formula	space group	case	theory	cell volume per atom [A^3/atom]
SiHF$_3$ (trifluorosilane)	Cmc2$_1$, orthorhombic	at 6 GPa	SevenNet-0+D3(BJ) (machine-learned potential)	10.1